Task: estimate the ωB97M-V//r2SCAN+rVV10 result for the reaction In(THF)* + 3 F* → In vacancy + InF3(THF)(g) at a top In atom (originally bonded to 6 F) on (01-12) InF3 (1.17 nm² surface cell) (remark: not checked against measurements).
Answer: energy change on desorption of the etch product 4.56 eV

Task: estimate the PBEsol on rescaled r2SCAN geometries result for the bound I–vacancy pair, with the vacancy on the Ru site, in cubic ruthenium aluminide [Pm-3m] (remark: not checked against measurements; the lowest interstitial has a host atom off its site, which may take a high barrier to reach; the small cell strains the interstitial, raising its energy).
Answer: log₁₀(N_vac/N_host) for a trapped I fraction of 0.5 at T = 100 °C -83.9, log₁₀(N_vac/N_host) for a trapped I fraction of 0.5 at T = 400 °C -46.5 and log₁₀(N_vac/N_host) for a trapped I fraction of 0.5 at T = 800 °C -29.2

Q: What does HSE06-D3(BJ)//r2SCAN+rVV10 give for the etch step (*Si)(*SiF)2SiF + H2O(g) → (*Si)(*SiF)2Si(OH) + HF(g) (H2O replacing F) on F-terminated Si(110) (one F per surface Si atom) (1.25 nm² surface cell) (remark: its k-points omit Γ, so the gap may be too wide)?
A: The E_LUMO − E_vac of the slab (after the step, any gaseous product desorbed) is -4.81 eV.

Task: estimate the r2SCAN meta-GGA result for B_Ga-N_i in gallium nitride (q = +3, point group Cs).
Answer: average N–N bond length over 2 bonds to the defect N 1.321 Å, average B–N bond length over 3 bonds to the defect B 1.461 Å and total spin magnetic moment 0 μ_B

Q: What does r2SCAN+rVV10 give for the band of the rock of NH2 bonded to Si (2 modes per cell) at the reacting site after the step N-H* + Mo(NtBu)2(NMe2)2 → N-Mo(NtBu)2(NMe2)* + HNMe2 on β-Si3N4(0001) with 6.0 NH2 and 6.0 NH per nm² (1.5 nm² cell) (remark: such values missed their lab check in r2SCAN+rVV10; the product may have lower forms)?
A: The intensity-weighted harmonic frequency ΣI_iω_i/ΣI_i is 906 cm^-1.

Task: estimate the BEEF-vdW on rev-vdW-DF2 geometries result for an ordered monolayer of the carboxylic acid C8H8O2 (R-COOH → RCOO* + ½ H2, R = benzyl) on clean Ta(110) (coverage 5.21 molecules nm⁻², 2 per surface cell) (remark: this kind of calculation missed its lab check; such changes were mostly too negative; a carboxylate has bent over, and binds through its carbon too).
Answer: work function shift relative to the uncoated surface -1.02 eV

Task: estimate the optB88-vdW//rev-vdW-DF2 result for H transfer from adsorbed CH3CCH to the Si/Ti-terminated C54-TiSi2(131) surface (unit cell with a < b < c) to give CH2CCH* and H* (remark: the same calculation in rev-vdW-DF2 missed its lab check).
Answer: reaction barrier measured from the adsorbed reactant 0.83 eV and Ea,app (from the gas-phase reactant) -1.92 eV

Q: What does PBEsol on r2SCAN geometries give for Ca migration by the vacancy mechanism in NiSi [Pnma] (on Si's site, paired with a vacancy of Si, axes b < a < c) (remark: not checked against measurements; an upper bound; activation energies built on it missed their lab check)?
A: The migration energy along [010] is 1.53 eV, the upper bound on the migration barrier for three-dimensional diffusion is 1.82 eV and the E_saddle,max (solute hops) − E_min (solute–vacancy pair) is 1.37 eV.

Task: estimate the r2SCAN+rVV10 result for a single CuInP2S6-type layer of CuGaP2S6 (antipolar, alternating rows of cells oppositely polarized, at the polar structure's cell) (remark: not checked against measurements).
Answer: energy relative to the polar phase -47.8 meV per 10-atom cell

Q: What does HSE06//r2SCAN+rVV10 give for the removal of one surface atom as InCl3(g) on HCl/InP(110) (6.1 molecules nm⁻² adsorbed on the clean surface) (1.47 nm² surface cell) (remark: not checked against measurements; a rebuilt layer, which a real surface needn't reach; an upper bound)?
A: The ΔE_rem (minimum over sites found, any ligands supplied by the surface) is 1.20 eV.

Q: What does G0W0@ωB97X-D3(BJ)//ωB97X-D3(BJ) give for gaseous AlMe(NHMe) (name: methyl(methylamido)aluminium) (remark: not checked against measurements)?
A: The ionisation energy of occupied level 1, counted from the highest, degenerate levels grouped is 7.5 eV, the ionisation energy of occupied level 2, counted from the highest, degenerate levels grouped is 9.1 eV, the ionisation energy of occupied level 3, counted from the highest, degenerate levels grouped is 10.7 eV, the ionisation energy of occupied level 4, counted from the highest, degenerate levels grouped is 11.2 eV, the ionisation energy of occupied level 5, counted from the highest, degenerate levels grouped is 13.0 eV and the ionisation energy of occupied level 6, counted from the highest, degenerate levels grouped is 13.9 eV.

Task: estimate the PBEsol on HSE06 geometries result for Mn_La in A-type lanthanum oxide (charge 0, spin 2, about C1 symmetry, nucleus: La with 7 O at 2.35 to 2.73 Å, 3.38 Å from the atom with the most spin, mean of 2 alike) (remark: hardly checked against measurements for such a metal; the isotropic part lacks core polarization).
Answer: isotropic part of the ¹³⁹La hyperfine tensor 5.69 MHz and lanthanum-139 axial hyperfine parameter b (with A∥ = a + 2b) 0.69 MHz